| Formula | Space group | Functional | Calculated band-gap energy [eV] |
|---|---|---|---|
| Cr₂O₈SrY | F222 | HSE06 | 1.48 |